rigid-ion Morse (force field) predicts that zinc metasilicate in C2/m (remark: doubtful: it relaxed to a cell whose proportions differ from the given one's by over 8%; without LO-TO splitting) has a highest optical phonon frequency at Γ of 967 cm⁻¹.

r²SCAN predicts that Ti₂Ni₂GeSi in P2₁/m has a volume of 13.4 Å^3/atom.

SevenNet-0 (machine-learned potential) gives In₃PSb₂ in I4/mmm a c11 of 74.58 GPa, a c12 of 49.74 GPa, a c13 of 33.39 GPa, a c33 of 23.06 GPa and a c44 of -43.55 GPa.

PBE gives diamond cubic Si in Fd-3m an isotropic shear modulus μ (Hill approximation) of 62.21 GPa, a modulus of elasticity (Hill average) of 151.3 GPa, a c11 of 152.8 GPa, a c12 of 57.05 GPa and a c44 of 74.16 GPa. Experiment gives it a shear modulus of 67 GPa (polycrystal, 298 K), a Young's modulus of 160 GPa (298 K), a C11 of 165.64 GPa (diamond, single crystal), a C12 of 63.9 GPa (cubic, single crystal, 298 K) and a C44 of 80 GPa (single crystal, 300 K).

r²SCAN predicts that Ag₃IBr₂ in P-3m1 has a reciprocal of the direction-averaged inverse hole effective mass of 0.527 m₀, an isotropic shear modulus μ (Hill approximation) of 10.80 GPa, a modulus of elasticity (Hill average) of 29.90 GPa, a c11 of 57.61 GPa and a c12 of 35.86 GPa.

PBEsol gives Sr₂HfMnO₆ in P4/mmm (P = 5 GPa) (remark: not the ground state) a maximum local spin moment of 2.643 μB.

HSE06 predicts that Hf₂ZrSiO₈ in I-4m2 ((001) plane strained biaxially by +1.5%) has a calculated min. direct gap of 6.043 eV.

LDA predicts that Ni₃Ag₃Al₂ in Pmm2 ((001) plane strained biaxially by -2%) has a D(E) averaged from about 0.2 eV below to about 0.2 eV above E_F of 0.484 states/eV per atom, an elastic strain energy of 7.376 meV atom⁻¹ and an average in-plane stress (tensile positive) of -4.589 GPa.